DFT results

| formula | case | functional | remark | result |
|---|---|---|---|---|
| proton bound to O at the 180° domain wall on (100) in tetragonal PbTiO3 | biaxially clamped to SrTiO$_3$ along a and b, defect charge state +1, located at (0.5, 0.5, 0) of the paraelectric parent cell, periodic wall area 65 Å² per defect | r2SCAN on r2SCAN+rVV10 geometries | not checked against measurements; uncorrected for its images' field, which can attract the wall | binding energy to the wall (positive if they attract) 0.173 eV; size of its energy difference between the two domains 0.001 eV |
| P_N at the 180° (21-30) domain wall in wurtzite AlN | kinked IDB*, kink spacing 2½ cells, migrating by kink motion, charge state 0, one defect per 82 Å² of wall | HSE06 on r2SCAN+rVV10 geometries | not checked against measurements; a deeper place may be missing | binding energy to the wall (positive if they attract) 0.055 eV |
| a vacancy of O at the 180° domain wall on (010) in polar orthorhombic (Pca21) HfO2 | with the tetragonal pattern reversed and the polar layers in register, which is locally Pbca, charge +1, defect at (0.25, 0.75, 0.25) of the non-polar parent's cell, 3-fold O site, one defect per 53 Å² of wall | HSE06 on r2SCAN+rVV10 geometries | not checked against measurements; uncorrected for its images' field, which can attract the wall | binding energy to the wall (positive if they attract) 0.000 eV; size of its energy difference between the two domains 0.001 eV |
| Ta replacing Ti at the 180° (100) DW in tetragonal-phase PbTiO$_3$ | biaxially clamped to SrTiO$_3$ along a and b, defect charge state +1, located at (0.5, 0.5, 0.5) of the paraelectric parent cell, periodic wall area 65 Å² per defect | HSE06 on r2SCAN+rVV10 geometries | not checked against measurements; uncorrected for its images' field, which can attract the wall | binding energy to the wall (positive if they attract) 0.050 eV; size of its energy difference between the two domains 0.002 eV |
| Y substituting for Hf paired with an O vacancy at the 180° domain wall on (010) in polar orthorhombic (Pca2₁) HfO$_2$ | opposite sign of tetragonal distortion in the two domains, no polar-layer offset, local Pbca structure, defect of charge +1 at fractional coordinates (0, 0, 0) and (0.25, -0.25, -0.25) of the paraelectric parent, 3-coordinated oxygen site, wall area 53 Å² per defect | r2SCAN+rVV10 | not checked against measurements; uncorrected for its images' field, which can attract the wall | binding energy to the wall (positive if they attract) 0.004 eV; size of its energy difference between the two domains 0.237 eV |
| Zr_Ga at the 180° (10-10) domain wall in wurtzite GaN | zigzag IDB*, defect charge +1 e, 1 defect/99 Å² of domain wall | r2SCAN on r2SCAN+rVV10 geometries | not checked against measurements; uncorrected for its images' field, which can attract the wall | binding energy to the wall (positive if they attract) 0.072 eV; size of its energy difference between the two domains 0.000 eV |